Simulation summary

In experiments on GeO2 (phase not stated), the formation enthalpy is -1.859 eV/atom (298 K). According to SevenNet-l3i5+D3(BJ) (machine-learned potential), GeO$_2$ [No. 15] has a ΔH$_f$ of -1.61 eV/atom.
According to DFT-PBE, Pt$_5$ZnAs [No. 123] has a ΔH$_f$ of -0.30 eV/atom.
According to MACE-MPA-0 (machine-learned potential), NbSTe [P-6m2] (remark: doubtful: it includes the strain energy of another functional's geometry) has a ΔH$_f$ of -0.68 eV/atom.
At the LAK level, ZrTi2Pb2Sn2 [Fmmm] (remark: doubtful: it includes the strain energy of another functional's geometry) shows a ΔH$_f$ of 0.18 eV/atom.
According to DFT-PBE, MgZn$_3$S$_2$Se$_2$ [No. 156] has a ΔH$_f$ of -0.87 eV/atom.
According to DFT-PBE, SrCd [No. 221] has a ΔH$_f$ of -0.33 eV/atom.
According to optB86b-vdW, ordered Hg$_{0.5}$Zn$_{0.5}$O [No. 156] (remark: doubtful: it includes the strain energy of another functional's geometry) has a ΔH$_f$ of -0.88 eV/atom.
According to MACE-MPA-0+D3(BJ) (machine-learned potential), HfGeO$_4$ [No. 115] has a ΔH$_f$ of -2.61 eV/atom.
According to DFT-PBEsol, Ag3Au3Sn2 [Pm] has a ΔH$_f$ of -0.09 eV/atom.
At the DFT-PBEsol level, Ba$_2$GaTaO$_6$ [No. 225] shows a ΔH$_f$ of -2.88 eV/atom.
At the DFT-PBE level, Y$_2$Ge$_2$O$_5$ [No. 164] (remark: doubtful: it includes the strain energy of another functional's geometry) shows a ΔH$_f$ of -2.11 eV/atom.
According to WC, Al2NAs [Cm] (remark: doubtful: it includes the strain energy of another functional's geometry) has a ΔH$_f$ of -0.62 eV/atom.